Q: What does rSCAN give for a 2D slab of ZrS₂?
A: The ionisation energy is 7.20 eV.

Task: estimate the r2SCAN result for a 2D slab of GaSe (+1.5% biaxial strain in its plane).
Answer: ionisation energy 5.98 eV

Task: estimate the LDA result for a 2D slab of BaIn₂Te₄ (on the lattice of BaBi2Te4).
Answer: ionisation energy 5.93 eV

Task: estimate the HSE06@PBE result for a 2D slab of ordered MoS₁.₅Se₀.₅ (+2.4% biaxial strain in its plane) (remark: doubtful).
Answer: ionisation energy 5.99 eV

Q: What does r2SCAN give for a 2D slab of In₆Se₅S (+2% uniaxial strain along a shortest lattice vector)?
A: The ionisation energy is 6.24 eV.

Q: What does vdW-DF-cx give for a 2D slab of Tl₄O₃ (+2% biaxial strain in its plane)?
A: The ionisation energy is 4.61 eV.

Q: What does PBEsol give for a sheet of Pb2SSe (remark: doubtful: the k-points may have missed a band edge, or a crossing of bands)?
A: The ionisation energy is 4.49 eV.

Task: estimate the PBEsol result for a 2D slab of ordered W₀.₅Mo₀.₅Se₂ (-0.5% biaxial strain in its plane).
Answer: ionisation energy 5.22 eV

Task: estimate the PBEsol+D3 result for a 2D slab of CdI₂ (-3% biaxial strain in its plane).
Answer: ionisation energy 5.75 eV

Task: estimate the PBE result for a sheet of SnSb2Te4.
Answer: ionisation energy 4.91 eV

Q: What does HSE06@PBE give for a sheet of InGaSe2?
A: The ionisation energy is 6.22 eV.

Task: estimate the PBEsol result for a 2D slab of SiP.
Answer: ionisation energy 5.77 eV

Q: What does r2SCAN give for a 2D slab of MoS₂ (+1.6% uniaxial strain in its plane, at right angles to a shortest lattice vector)?
A: The ionisation energy is 6.07 eV.

Q: What does r2SCAN give for a sheet of CoCl2?
A: The ionisation energy is 6.94 eV.

Q: What does HSE06@PBE give for a 2D slab of SnSSe (remark: doubtful)?
A: The ionisation energy is 6.55 eV.

Q: What does PBE give for a 2D slab of LiAlI₄ (on the lattice of LiFeI4)?
A: The ionisation energy is 5.71 eV.

Task: estimate the HSE06@PBE result for a 2D slab of In₅GaS₆ (remark: doubtful).
Answer: ionisation energy 6.95 eV

Q: What does HSE06 give for a 2D slab of WMo₂S₆?
A: The ionisation energy is 6.26 eV.

Q: What does r2SCAN give for a 2D slab of ZnO (+3% biaxial strain in its plane)?
A: The ionisation energy is 4.65 eV.

Task: estimate the HSE06@PBE result for a 2D slab of WSSe (+1.6% biaxial strain in its plane) (remark: doubtful).
Answer: ionisation energy 5.92 eV

Q: What does PBEsol give for a 2D slab of TiSnS₂Se₂ (remark: doubtful)?
A: The ionisation energy is 5.95 eV.

Task: estimate the r2SCAN result for a sheet of MoSSe (+3% biaxial strain in its plane) (remark: doubtful).
Answer: ionisation energy 5.49 eV

Q: What does HSE06 give for a sheet of BN?
A: The ionisation energy is 6.62 eV.

Task: estimate the r2SCAN result for a 2D slab of PbCl₂.
Answer: ionisation energy 7.60 eV